Simulation summary

Compound & System & Method & Remark & Result \\
\hline
oxygen vacancy (V_O) in a-InGaZnO4 & 168-atom model no. 2 & DD-PBE0 + transition-state theory with r2SCAN prefactors & a learned potential made the glass; not checked against measurements & base-10 logarithm of the defect diffusivity in cm²/s at 100 °C, Fermi energy at the conduction band edge, with trapping at charge 0 -20.1; base-10 logarithm of the defect diffusivity in cm²/s at 200 °C, Fermi energy at the conduction band edge, with trapping at charge 0 -16.0; base-10 logarithm of the defect diffusivity in cm²/s at 300 °C, Fermi energy at the conduction band edge, with trapping at charge 0 -13.4; base-10 logarithm of the defect diffusivity in cm²/s at 400 °C, Fermi energy at the conduction band edge, with trapping at charge 0 -11.6 \\
amorphous SiO2 with 4.1 OH per nm² & reaction O-H* + Hf(NEtMe)4 → O-Hf(NEtMe)3* + HNEtMe (Hf(NEtMe)4 = tetrakis(ethylmethylamido)hafnium) at a full inhibitor layer of (dimethylamino)trimethylsilane (bound by SiMe3(NMe2) + H* → SiC3H9* + C2H7N; 2.8 per nm²), less one molecule per cell,, 1.45 nm² cell, gas at 10 Pa & transition-state theory on optB88-vdW//r2SCAN+rVV10 & not checked against measurements; from a constrained structure, not a true saddle; one patch of a glass that a learned potential made; the slab has a lower form; with estimated vibrations & Arrhenius activation energy of the surface reaction starting from the adsorbed state at 250 °C 0.42 eV; log10 of the rate constant from the adsorbed state in s⁻¹ at 250 °C 4.6; decadic logarithm of the reverse reaction rate constant, k in s⁻¹, at 250 °C -0.9; log10 of the reactive sticking probability at 250 °C -5.4 \\